At the r²SCAN+rVV10 level, Cu4 O4 S1 Te1 (P-1, #2) shows a ΔH<sub>f</sub> of -0.71 eV atom⁻¹.
At the r²SCAN+U level, Mg1 Ni4 O8 (R-3m, #166) shows a ΔH<sub>f</sub> of -1.19 eV atom⁻¹.
According to r²SCAN+rVV10, F2 Ru1 S1 (Pc, #7) has a ΔH<sub>f</sub> of -1.45 eV atom⁻¹.
At the r²SCAN+U level, Cu3 Na1 O12 Ru2 Zn2 (Pn-3, #201) shows a ΔH<sub>f</sub> of -1.15 eV atom⁻¹.
At the r²SCAN+U level, Ni1 O4 Te1 (P2<sub>1</sub>/c, #14) shows a ΔH<sub>f</sub> of -1.22 eV atom⁻¹.
At the r²SCAN level, CoAgSnGe2 (P2/c) shows a ΔH<sub>f</sub> of 0.09 eV atom⁻¹.
At the r²SCAN level, N1 Y3 (P-3m1, #164) shows a ΔH<sub>f</sub> of -0.96 eV atom⁻¹.
According to HSE06+D3, CoHfS3 (P21/m) has a ΔH<sub>f</sub> of -1.35 eV atom⁻¹.
According to r²SCAN, N4 Tb1 Ti1 V1 (P2<sub>1</sub>2<sub>1</sub>2<sub>1</sub>, #19) has a ΔH<sub>f</sub> of -1.42 eV atom⁻¹.
At the r²SCAN level, F4 O3 Sb2 (C2/c, #15) shows a ΔH<sub>f</sub> of -1.95 eV atom⁻¹.
According to r²SCAN, Ga2 Mo4 Ti1 (R-3m, #166) has a ΔH<sub>f</sub> of 0.02 eV atom⁻¹.
At the r²SCAN level, Li2IrTeSe5 (P212121) shows a ΔH<sub>f</sub> of -0.58 eV atom⁻¹.
According to r²SCAN, Lu2 O5 Ru1 (P2<sub>1</sub>2<sub>1</sub>2<sub>1</sub>, #19) has a ΔH<sub>f</sub> of -2.79 eV atom⁻¹.
According to r²SCAN, RhTl3H6 (R-3m) (no spin) has a ΔH<sub>f</sub> of 0.08 eV atom⁻¹.
According to r²SCAN, Ge1 Nb1 Rh1 (Pnma, #62) has a ΔH<sub>f</sub> of -0.67 eV atom⁻¹.
According to r²SCAN, B4 Er1 Mn1 Ru2 (P-6m2, #187) has a ΔH<sub>f</sub> of -0.33 eV atom⁻¹.
According to r²SCAN, Ca5 Fe6 O14 (R-3, #148) has a ΔH<sub>f</sub> of -2.27 eV atom⁻¹.
According to r²SCAN+rVV10, In1 Pd2 Sb3 (C222<sub>1</sub>, #20) (NM calculation) has a ΔH<sub>f</sub> of -0.26 eV atom⁻¹.
At the r²SCAN+U level, Mo1 Ni1 O3 (Pm, #6) shows a ΔH<sub>f</sub> of -1.69 eV atom⁻¹.
At the r²SCAN+rVV10 level, La1 S4 V1 (P2<sub>1</sub>/c, #14) shows a ΔH<sub>f</sub> of -1.53 eV atom⁻¹.
At the r²SCAN+rVV10 level, La2 O6 Rh1 Y1 (Pc, #7) shows a ΔH<sub>f</sub> of -3.11 eV atom⁻¹.
At the r²SCAN+rVV10 level, Ag1 Bi4 Ga1 Sn2 (P3m1, #156) shows a ΔH<sub>f</sub> of 0.04 eV atom⁻¹.
At the r²SCAN level, MgAl3GeN5 (P21) shows a ΔH<sub>f</sub> of -1.25 eV atom⁻¹.
At the r²SCAN+rVV10 level, Ni4Pd (R-3m) shows a ΔH<sub>f</sub> of 0.07 eV atom⁻¹.
According to r²SCAN, Y3Rh2Sb3 (R3m) has a ΔH<sub>f</sub> of -1.14 eV atom⁻¹.
According to r²SCAN, Al2 C1 (P2<sub>1</sub>/m, #11) has a ΔH<sub>f</sub> of -0.12 eV atom⁻¹.
According to r²SCAN+rVV10, Ag1 O6 P1 Sc2 (P-1, #2) has a ΔH<sub>f</sub> of -2.80 eV atom⁻¹.
At the r²SCAN+rVV10 level, Au1 Mg1 S4 Sc1 Si1 (P1, #1) shows a ΔH<sub>f</sub> of -1.26 eV atom⁻¹.
At the r²SCAN+rVV10 level, C1 Cu2 Te3 (P3<sub>1</sub>21, #152) shows a ΔH<sub>f</sub> of 0.27 eV atom⁻¹.
At the r²SCAN level, Dy1 O4 V1 (Pbcn, #60) shows a ΔH<sub>f</sub> of -3.27 eV atom⁻¹.
At the r²SCAN level, O9 V2 W2 (R-3c, #167) shows a ΔH<sub>f</sub> of -2.43 eV atom⁻¹.
At the r²SCAN level, BaY3InSi2 (Pmmm) shows a ΔH<sub>f</sub> of -0.69 eV atom⁻¹.